Computed values

Calculations on Bi substituting for Te (Bi_{Te}) (site 5 of 6) in Hg2ZnTe3 in No. 1 (1 in 12) with DFT-PBEsol yield a substitution energy of 1.19 eV.